Crystal, Space group, Case, Method, Remark, "E_seg per Ga atom (bulk → relaxed cleavage surface, negative values weaken cohesion) [eV]", Relative change in relaxed W_sep vs. the pure crystal [%]
cubic Al, Fm-3m, "cleavage fracture on a (111) plane decorated with Ga_Al substitutional defects, gallium sheet concentration 3.63/nm², equivalent to 1 in every 4 primitive planar cells, neutral supercell, split at an interlayer distance of 2.30 Å", r²SCAN+rVV10 on r²SCAN geometries, the same calculation in r2SCAN missed its lab check, -0.24, -6.4
cubic Cu, Fm-3m, "cleavage fracture on a (111) plane decorated with Ga_Cu substitutional defects, gallium sheet concentration 4.52/nm², equivalent to 1 in every 4 primitive planar cells, neutral supercell, split at an interlayer distance of 2.06 Å", PBEsol on rescaled r²SCAN geometries, the same calculation in r2SCAN missed its lab check, -0.53, -11.8